First-principles data

[r²SCAN] KLiPuS3 (Cmcm, #63): band centre from the valence band top (filled shells, S 3p) = -1.90 eV
[r²SCAN] Ag3Bi3SnS8 (R-3m, #166): band centre from the valence band top (filled shells, Sn 5s) = -8.49 eV, electrons per atom (filled shells, Sn 5p) = 2.0, electrons per atom (filled shells, S 3p) = 4.7, band centre from the valence band top (filled shells, S 3p) = -3.14 eV
[r2SCAN+rVV10] BaLaAgSe3 (Cmcm): band centre from the valence band top (filled shells, La 4f) = -1.05 eV, electrons per atom (filled shells, Se 4p) = 5.0, band centre from the valence band top (filled shells, Se 4p) = -1.83 eV
[r2SCAN+rVV10] C10H10CoI (Cmcm, #63): band centre from the valence band top (filled shells, I 5p) = -0.14 eV